Computed values

Within rev-vdW-DF2//r²SCAN+rVV10, the reaction Al* + CH3CN(g) → Al(CH3CN)* at a top Al atom (originally bonded to 6 F) on α-AlF₃(011̄2) at its sixfold-coordinated site (1.92 nm² cell) (remark: not checked against measurements; a state may be metastable) is found to have an energy change on ligand uptake of -1.47 eV.

The reaction Hf(acac)2* + F* + Hacac(g) → Hf(acac)3* + HF(g) at a top Hf atom (originally bonded to 6 F; already out on the surface, 6.3 Å from its lattice site) on fluorinated monoclinic HfO2(-111), with 18.3 F per nm² (in a rebuilt form of the surface, 1.31 nm² cell) was studied in ωB97M-V//r²SCAN+rVV10 (remark: not checked against measurements; crowded by its periodic images; the surface has many rebuilt forms, and lower ones may exist; the surface is metastable, as it has a lower form), where its energy change on ligand uptake equals -0.27 eV.

Within r²SCAN+rVV10, the reaction Zr* + NMe3(g) → Zr(NMe3)* at a top Zr atom (originally bonded to 6 F) on β-ZrF₄ (100) surface (1.54 nm² cell) (remark: not checked against measurements) is found to have an energy change on ligand uptake of -1.79 eV.

The reaction Ga* + PMe3(g) → Ga(PMe3)* at a top Ga atom (originally bonded to 5 F) on amorphous form of GaF₃ (1.39 nm² cell) was studied in RPBE//r²SCAN+rVV10 (remark: not checked against measurements; a state may be metastable; one site of one small amorphous model), where its energy change on ligand uptake equals -1.05 eV.

Within ωB97M-V//r²SCAN+rVV10, the reaction Hf(C2H5)2* + F* + Zn(C2H5)2(g) → Hf(C2H5)3* + ZnF(C2H5)(g) at a top Hf atom (originally bonded to 6 F) on (1̄11) facet of HfF₄ (1.78 nm² cell) (remark: not checked against measurements) is found to have an energy change on ligand uptake of 1.95 eV.